DFT results

At the HISS level, a C dangling bond (backed by three Si) with added OH near the interface of Al2O3 on 4H-SiC(0001) (interface 2 (Al2O3 on the carbon face, (000-1), of 4H-SiC), 1.1 Å into the 4H-SiC) (remark: one site in one model; the site was built around H, so may be tight; a lower structure may be missing; the passivant also bonds to other atoms; the passivant doesn't stay bonded at the defect; the defect moves or rebonds away from this site; its depth differs with its charge; not checked against measurements) shows an E_B vs. free OH radical, positive if bound, constant charge +1 of 2.94 eV and a binding energy (positive if bound) relative to a free OH radical (Fermi level at the VBM of 4H-SiC) of 2.87 eV.
At the DFT-r2SCAN level, a Si dangling bond (backed by two C and one N) with added OH near the interface of nitrided SiO2 on 4H-SiC(11-20) (d = 0.7 Å into 4H-SiC from interface 1) (remark: one site in one model; the site was built around H, so may be tight; a lower structure may be missing; its depth differs with its charge; not checked against measurements) shows an E_B vs. free OH radical, positive if bound, constant charge 0 of 5.63 eV, a binding energy (positive if bound) relative to a free OH radical (Fermi level at the VBM of 4H-SiC) of 4.71 eV, a binding energy (positive if bound) relative to a free OH radical (Fermi level at mid-gap of 4H-SiC) of 5.63 eV and a binding energy (positive if bound) relative to a free OH radical (Fermi level at the CBM of 4H-SiC) of 5.39 eV.